Computed values

C on O's site next to Ga on Zr's site in monoclinic ZrO2 (P21/c) (charge +2, spin 1/2, on the O site with 3 Zr at a mean 2.09 Å, about C1 symmetry, nucleus: Zr with 7 O at 2.05 to 2.28 Å, 3.11 Å from the atom with the most spin) was studied in PBEsol on HSE06 geometries (remark: the isotropic part lacks core polarization), where its axial hyperfine parameter b of ⁹¹Zr (defined by A∥ = a + 2b) equals -1.82 MHz.

Hf on La's site next to Zr on La's site in hexagonal La2O3 (P-3m1) (charge +1, spin 1/2, about Cs symmetry, nucleus: Zr with 5 O at 2.05 to 2.16 Å, part of the defect and with the most spin) was studied in DD-PBE0 on HSE06 geometries (remark: this charge is never the stable one; the isotropic part lacks core polarization), where its axial hyperfine parameter b of ⁹¹Zr (defined by A∥ = a + 2b) equals -7.35 MHz.

Within PBEsol on HSE06 geometries, P substituting for Si paired with a Zr vacancy in zircon-type O4SiZr (charge 0, spin 1/2, about C1 symmetry, nucleus: Zr with 8 O at 1.97 to 2.38 Å, 2.38 Å from the atom with the most spin) (remark: this charge is never the stable one; the isotropic part lacks core polarization) is found to have an axial hyperfine parameter b of ⁹¹Zr (defined by A∥ = a + 2b) of 0.43 MHz.

N substituting for O paired with W substituting for Hf in HfO4Zr (Pc) (polar orthorhombic phase, Hf and Zr in alternate (001) planes, charge 0, spin 1/2, on the O site with 2 Hf and 1 Zr at a mean 2.11 Å, about C1 symmetry, nucleus: Zr with 7 O at 2.04 to 2.28 Å, 3.4 Å from the atom with the most spin) was studied in DD-PBE0 on HSE06 geometries (remark: hardly checked against measurements for such a metal; the isotropic part lacks core polarization), where its axial hyperfine parameter b of ⁹¹Zr (defined by A∥ = a + 2b) equals -0.86 MHz.